Calculated properties

crystal  case  method  remark  mean effective coordination number (ECoN) of La  average La bond length [Å]  average Bader effective charge of La [e]  closest La···La contact distance [Å]  distance from the O vacancy to the nearest La atom [Å]  average change in host bond vectors far from the dopant sites [Å]
free-standing rutile (P42/mnm) TiO$_{2}$(110) slab with 6 cation layers  2×1 cell, bare, doped with 2 La for Ti and 1 O vacancy per 38 Å² cell, dopants in the middle layers  r2SCAN+rVV10  not checked against measurements  7.05  2.449  2.19  3.82  3.25  0.04